Computed values

* Ag1 Hg2 In1 S2 Se2 (Fmm2): r²SCAN mixing enthalpy with respect to I-42m AgHg2InS4 and I-42m AgHg2InSe4 3.975 meV/atom